DD-r²SCAN + one-dimensional multiphonon theory with HSE06 coupling run on sapphire (aluminum(III) oxide), aluminum-site carbon (C_{Al}), spin-polarized, total moment 0 μB at charge state +1 and 1 μB at charge state 0 (remark: such values missed their lab check badly, and real capture can be far faster) finished: direct multiphonon capture cross-section at 300 K (hole capture at charge 0) = 4.9e-24 cm²
HISS + one-dimensional multiphonon theory with HSE06 coupling run on β-trisilicon tetranitride, silicon-site aluminum paired with antisite silicon on the nitrogen sublattice (Al_{Si}–Si_{N}), N site with 3 Si ligands, mean bond length 1.73 Å, net spin moment 1 μB when the charge is +1 and 0 μB when it is 0 (remark: one charge is never the lowest (negative U); the pair isn't bound at some charges; such values missed their lab check badly, and real capture can be far faster) finished: direct multiphonon capture cross-section at 300 K (hole capture at charge 0) = 3.1e-20 cm²
DD-r²SCAN + one-dimensional multiphonon theory with HSE06 coupling run on monoclinic hafnium(IV) oxide, oxygen-site carbon paired with hafnium-site tin (C_{O}–Sn_{Hf}), O site with 3 Hf ligands, mean bond length 2.08 Å, net spin moment 1 μB when the charge is +3 and 0 μB when it is +2 (remark: it has rearranged away from the named sites; one charge is never the lowest (negative U); other routes probably dominate; such values missed their lab check badly, and real capture can be far faster) finished: direct multiphonon capture cross-section at 300 K (electron capture at charge +3) = 3.2e-24 cm²
HISS + one-dimensional multiphonon theory with HSE06 coupling run on wurtzite GaN (P63mc), Fe on Ga's site next to a vacancy of Ga, net spin 5 μB at charge -1 and 6 μB at charge -2 (remark: may be a broken-symmetry spin state; the spin is unsure; from an extrapolated curve; other routes probably dominate; such values missed their lab check badly, and real capture can be far faster) finished: direct multiphonon capture cross-section at 300 K (hole capture at charge -2) = 2.4e-22 cm²
DD-r²SCAN + one-dimensional multiphonon theory with HSE06 coupling run on gallium monoarsenide, arsenic-site sulfur paired with a hydrogen interstitial defect (S_{As}–Hᵢ), net spin moment: 0 μB for charge +2, 1 μB for charge +1, metastable defect configuration for charge +1 (remark: one charge is never the lowest (negative U); the pair isn't bound at some charges; such values missed their lab check badly, and real capture can be far faster) finished: direct multiphonon capture cross-section at 300 K (hole capture at charge +1) = 1.7e-18 cm²
DD-r²SCAN + one-dimensional multiphonon theory with HSE06 coupling run on zinc monoxide, oxygen-site arsenic (As_{O}), net spin moment: 0 μB for charge +5, 1 μB for charge +4, metastable defect configuration for charge +5 (remark: it has rearranged away from the named sites; one charge is never the lowest (negative U); the same atoms are lower as another defect; an unsure charge correction; one vibration describes it poorly; from an extrapolated curve; other routes probably dominate; such values missed their lab check badly, and real capture can be far faster) finished: direct multiphonon capture cross-section at 300 K (electron capture at charge +5) = 3.1e-14 cm²
r²SCAN + one-dimensional multiphonon theory with HSE06 coupling run on aluminium nitride, aluminum-site palladium (Pd_{Al}), spin-polarized, total moment 2 μB at charge state +1 and 3 μB at charge state 0 (remark: such values missed their lab check badly, and real capture can be far faster) finished: direct multiphonon capture cross-section at 300 K (hole capture at charge 0) = 1.6e-14 cm²
HISS + one-dimensional multiphonon theory with HSE06 coupling run on 4H-carborundum, silicon-site arsenic paired with a silicon vacancy defect (As_{Si}–Vac_{Si}), Si_k–Si_k site pair, M(q = -1) = 2 μ_B, M(q = -2) = 1 μ_B (remark: the spin is unsure; from an extrapolated curve; such values missed their lab check badly, and real capture can be far faster) finished: direct multiphonon capture cross-section at 300 K (electron capture at charge -1) = 2e-20 cm²
HISS + one-dimensional multiphonon theory with HSE06 coupling run on elemental silicon, substitutional zinc atom paired with a carbon interstitial defect (Zn_{Si}–Cᵢ), net spin moment: 1 μB for charge -1, 0 μB for charge -2, metastable defect configuration for charge -1 (remark: the same atoms are lower as another defect; such values missed their lab check badly, and real capture can be far faster) finished: direct multiphonon capture cross-section at 300 K (electron capture at charge -1) = 1.6e-16 cm²
DD-r²SCAN + one-dimensional multiphonon theory with HSE06 coupling run on beta-Ga2O3 (C2/m), P on O's site, on the O site with 3 Ga neighbours at a mean 1.87 Å, net spin 1 μB at charge +2 and 0 μB at charge +1, in a metastable form at charge +2 (remark: one charge is never the lowest (negative U); the host also self-traps holes; from an extrapolated curve; the repulsion is overstated; such values missed their lab check badly, and real capture can be far faster) finished: direct multiphonon capture cross-section at 300 K (hole capture at charge +1) = 1.4e-21 cm²
DD-r²SCAN + one-dimensional multiphonon theory with HSE06 coupling run on bixbyite yttrium sesquioxide, yttrium-site bismuth (Bi_{Y}), Y site with 6 O ligands, mean bond length 2.28 Å, net spin moment 1 μB when the charge is -1 and 0 μB when it is -2, metastable geometry at charge -1 (remark: one charge is never the lowest (negative U); other routes probably dominate; such values missed their lab check badly, and real capture can be far faster) finished: direct multiphonon capture cross-section at 300 K (electron capture at charge -1) = 3.1e-18 cm²
HSE06 + one-dimensional multiphonon theory run on bixbyite diindium trioxide (Ia3̄), indium-site rhenium (Re_{In}), In site with 6 O ligands, mean bond length 2.19 Å, net spin moment 1 μB when the charge is +3 and 2 μB when it is +2 (remark: such values missed their lab check badly, and real capture can be far faster) finished: direct multiphonon capture cross-section at 300 K (electron capture at charge +3) = 3.4e-14 cm², direct multiphonon capture cross-section at 150 K (electron capture at charge +3) = 7.9e-14 cm², direct multiphonon capture cross-section at 450 K (electron capture at charge +3) = 2e-14 cm², direct multiphonon capture coefficient at 300 K (electron capture at charge +3) = 8.6e-07 cm³/s, activation energy of the capture cross-section near 300 K (electron capture at charge +3) = -0.03 eV
r²SCAN + one-dimensional multiphonon theory with HSE06 coupling run on antiferrodistortive strontium titanium trioxide, titanium-site palladium (Pd_{Ti}), spin-polarized, total moment 0 μB at charge state 0 and 1 μB at charge state -1 (remark: depends on the cell's size; may include a distortion of the host itself; such values missed their lab check badly, and real capture can be far faster) finished: direct multiphonon capture cross-section at 300 K (electron capture at charge 0) = 1.4e-17 cm²